HfNbLiCuSn₄ in Pmm2 was studied in r2SCAN, where its electronic DOS in a window of about ±0.2 eV centered on the Fermi energy equals 0.228 states/eV per atom.
HfFeAl₅ in P4/mmm (-3.6% biaxial strain in the (110) plane, other dimensions held) was studied in r2SCAN, where its average of the two in-plane principal stresses (tension taken as positive) equals -12.99 GPa.
AgGaS2 in P3m1 was studied in HSE06, where its bulk elastic modulus equals 79 GPa. When AgGaS2 (I-42d) is measured, the bulk modulus is 66.8 GPa.
RbNiO6I in P312 (at 6 GPa) was studied in HSE06+BSE, where its median optical excitation energy equals 5.434 eV.
Within r2SCAN, Mg2TiO4 in I-42d is found to have a harmonic average of the effective mass of holes over crystal directions of 2.466 m₀.
Within LAK, Y₃Ga₃In₂N₈ in P2/m (remark: doubtful) is found to have a harmonic average of the effective mass of holes over crystal directions of 1.084 m₀.
CoNiCu₄Al₄ in Cm (-1% uniaxial strain along [001]) was studied in PET-OMat-S (machine-learned potential), where its average volume per atom equals 13 A^3/atom.
Cs₄RbAuO₂S in P4/mmm was studied in PBEsol (remark: doubtful), where its harmonic average of the effective mass of holes over crystal directions equals 1.603 m₀.
Within PBEsol, HfZr₆In in Amm2 (+0.8% uniaxial strain along [001]) is found to have a theoretical bandgap energy of 0.0 eV.
Within GAM, C26H10F4S4 in P21/c (at 0.5 GPa) (remark: doubtful) is found to have a harmonic average of the effective mass of holes over crystal directions of 4.924 m₀.
Within r2SCAN+rVV10, HfTi₂CrC₄ in C2/m is found to have a net spin moment of 0.2 μB/atom.
PdGa2F8 in C2/m (at 4 GPa) was studied in rev-vdW-DF2, where its theoretical minimum vertical band gap equals 0.370 eV.